Within HSE06+BSE, C2FNO in P-1, #2 is found to have a binding energy E_bind of the lowest momentum-direct exciton of 5.178 eV and an energy of the lowest optically active exciton of 3.215 eV.
Within HSE06 hybrid DFT, La4Ni2Zn2BC in I4/mmm is found to have a mean density of states in a window of roughly ±0.2 eV centred on EF of 0.584 states/eV per atom.
Na2LuScSeS3 in Pm, #6 was studied in AM05, where its average volume per atom equals 21.4 Å3/atom.
D022 VNi3 in I4/mmm, #139 was studied in GGA-PBEsol, where its heat of formation equals -0.27 eV per atom.
Within GGA-PBEsol, Ca2MgAsSb in Cmc21, #36 (remark: doubtful) is found to have a static dielectric constant of 16.9.
Li2RhSb in F-43m, #216 was studied in HSEsol, where its computed band gap Eg equals 0.00 eV.
Within DFT-LDA, Ba2IrZnO6 in Fm-3m, #225 ((001) in-plane biaxial strain of +2%) (remark: not the ground state) is found to have a net spin moment of 0.21 μB/atom.
ordered Cd0.75Hg0.25Se in Cm, #8 was studied in r2SCAN meta-GGA, where its highest Γ-point phonon frequency of the simulation cell equals 182.4 cm^-1 and its enthalpy of mixing ΔH_mix from the P63mc end members CdSe and HgSe equals 2.847 meV/atom.